formula  space group  method  remark  result
HfZr2N  R-3m  r2SCAN  -  nearest neighbours (Zr–N) 2.28 Å; nearest neighbours (Hf–Zr) 3.22 Å
Sc4Pt3Sn  R-3m  r2SCAN  -  volume 18.8 Å³ per atom
La3Ga8  Immm, No. 71  r2SCAN  -  plasma frequency 2.82 eV; rms Fermi velocity 4.91 ×10⁵ m/s; resistivity times mean free path 32.2 ×10⁻¹⁶ Ω m²; lowest plasma frequency 2.50 eV; highest plasma frequency 3.35 eV; resistivity times mean free path along best axis 23.5 ×10⁻¹⁶ Ω m²
K3YAs2O6  P-3m1, No. 164  r2SCAN  -  distance to the next valence band 0.77 eV
MnRhPdAl  I-4m2, No. 119  r2SCAN  -  electrons per atom (filled shells, Al 3p) 2.3; band centre from the Fermi level (filled shells, Al 3p) -4.01 eV
Nb2NiSe2S4  C2/m, No. 12  r²SCAN+rVV10  -  bulk over shear modulus 1.93; longitudinal sound speed 3.96 km/s; transverse sound speed 2.19 km/s; mean sound speed 2.44 km/s; Debye temperature 269 K; minimum lattice thermal conductivity 0.63 W/(m K)
MgNiP2O7  P-1, No. 2  HSE06  -  calculated least direct gap 5.12 eV
Sc6Ge2SeS3  C2/m, No. 12  r2SCAN  -  colour CIELAB (L*) 69; colour CIELAB (a*) -1; colour CIELAB (b*) 4; colour CIELAB (C*) 4
Rb2ThCl8  C2/m, No. 12  r²SCAN+rVV10  -  electron effective mass 40.00 electron masses
Er2ZrS5  Pnma, No. 62  r2SCAN  -  elastic constant (C11) 136 GPa; elastic constant (C12) 69.9 GPa; elastic constant (C13) 60.2 GPa; elastic constant (C22) 175 GPa; elastic constant (C23) 57.7 GPa; elastic constant (C33) 158 GPa
BiMgTi(PO4)3  R3c, No. 161  r²SCAN shifted to the HSE06 gap  -  refractive index at 589 nm (across c) 1.94; refractive index at 589 nm (along c) 1.96
Sr2Rh3As2  C2/m, No. 12  r2SCAN  -  absorption of a small sphere in water (400 to 700 nm) 19 μm²/μm³; absorption of a small sphere in water (700 to 1350 nm) 5.9 μm²/μm³
NaTlCO3  C2/m, No. 12  r2SCAN  -  nearest neighbours (C–O) 1.29 Å; nearest neighbours (Na–O) 2.33 Å; nearest neighbours (Tl–O) 2.61 Å
Rb4P21I  Cmcm, No. 63  r²SCAN+rVV10  -  distance to the next valence band 0.00 eV
MnNi12Sb3  P4/mmm, No. 123  r2SCAN  -  electrons per atom (filled shells, Mn 3d) 5.6; band centre from the Fermi level (filled shells, Mn 3d) -2.82 eV; electrons per atom (filled shells, Ni 3d) 8.9; band centre from the Fermi level (filled shells, Ni 3d) -2.12 eV; electrons per atom (filled shells, Sb 5s) 1.6; band centre from the Fermi level (filled shells, Sb 5s) -11.10 eV
HfCd  P4/nmm, No. 129  r2SCAN  -  reflectance (450 nm) 57 %; reflectance (550 nm) 52 %; reflectance (633 nm) 60 %; reflectance (650 nm) 60 %
GeSb3Se6  R3, No. 146  r²SCAN+rVV10  -  density 5.04 g/cm³
CoNiIrGa  F-43m, No. 216  r2SCAN  -  states at the Fermi level 0.49 per eV per atom
Ba2FeInO5  Imma, No. 74  r²SCAN+U  -  log moment slope with log volume 0.06; hydrostatic bulk modulus 107 GPa
LiEuGdS3  C2/m, No. 12  r2SCAN  -  states at the Fermi level 0.22 per eV per atom
Ac4PtSe3  Cmmm, No. 65  HSE06  -  calculated band gap 0.00 eV
Y8NiTe4Se3  R-3m, No. 166  r²SCAN+rVV10  -  plasma frequency 1.91 eV; rms Fermi velocity 3.32 ×10⁵ m/s; resistivity times mean free path 48.5 ×10⁻¹⁶ Ω m²
C9H9N3O6RbS2V  P-1, No. 2  r²SCAN+rVV10 shifted to the HSE06 gap  -  refractive index at long wavelengths 1.99; electronic permittivity 3.98; refractive index at 589 nm 2.16; birefringence at long wavelengths 0.654; birefringence at 589 nm 0.927; onset of direct absorption at 1 per μm 2.74 eV
Ba2ZnAl4Ge3  P-4m2, No. 115  r2SCAN  -  electrons per atom (filled shells, Ge 4s) 1.4; band centre from the Fermi level (filled shells, Ge 4s) -9.07 eV; electrons per atom (filled shells, Ge 4p) 3.2; band centre from the Fermi level (filled shells, Ge 4p) -3.55 eV
Ti8Si2Sb  C2/m, No. 12  r2SCAN  -  nearest neighbours (Ti–Si) 2.57 Å; nearest neighbours (Ti–Sb) 2.86 Å
Fr4OsO6  R-3c, No. 167  r2SCAN  -  energy above hull 0.0 meV/atom; density 7.42 g/cm³; formation energy with spin-orbit coupling -1.479 eV/atom
Ni2AuIn  I-4m2, No. 119  r2SCAN  -  reflectance (450 nm) 46 %; reflectance (550 nm) 50 %; reflectance (633 nm) 57 %; reflectance (650 nm) 58 %
NbMnNi2  P4/mmm, No. 123  r2SCAN  -  magnetic moment 0.47 μB per atom
Ti3TaIr12  P4/mmm, No. 123  r2SCAN  -  volume 14.4 Å³ per atom
Cu2CoFe3(PO4)6  R3, No. 146  r²SCAN+U  -  nearest neighbours (P–O) 1.51 Å; nearest neighbours (Co–O) 1.90 Å; nearest neighbours (Fe–O) 1.91 Å; nearest neighbours (Cu–O) 2.08 Å
DyNi(SO4)(OH)3  Pnma, No. 62  HSE06  4f levels left out  calculated least direct gap 5.70 eV
Hf3Cu4Ga2  P-62m  r2SCAN  -  bulk modulus 146 GPa